We ran DFT-HSE06 on a (010)-oriented surface of CaYAgS3 (P2_1/m, #11) (7.8 Å film) and found that its calculated minimum direct band gap is 2.943 eV.